Computed values

When LiScTiRuO₆ in #4 is calculated with PBEsol (remark: doubtful: the cell and its end members may not have kept one structure), the energy of mixing from LiScTi2O6 and LiScRu2O6 in the Pmc21 structure is 30.13 meV/atom.